Simulation summary

compound & system & functional & formation energy [eV] \\
\hline
CuPt-type In$_{0.5}$Al$_{0.5}$P & V$_\text{Al}^{0}$, pure-element reservoirs, 28-atom supercell & PBEsol & 3.68 \\